Simulation summary

Q: What does hybrid DFT (HSE06) give for unsaturated three-coordinated C with three C back-bonds close to the interface of SiO₂ on diamond(111) (0.9 Å into the diamond from interface 2, Fermi level at the VBM of diamond, against H2 molecules) (remark: one site in one model; not checked against measurements)?
A: The formation energy starting from the H-saturated site, charge state q = +1 is 2.22 eV, the formation energy starting from the H-saturated site, charge state q = 0 is 2.23 eV and the formation energy starting from the H-saturated site, charge state q = -1 is 5.42 eV.